Task: estimate the ωB97M-V//r²SCAN+rVV10 result for HNMe2 adsorbed on amorphous InGaZnO4 with 6.9 OH per nm² (coverage 0.86 per nm², intact) (remark: not checked against measurements; one small patch, and a learned potential made the glass; the surface is metastable, as it has a lower form).
Answer: adsorbate binding energy E_b (more negative = stronger binding) -1.25 eV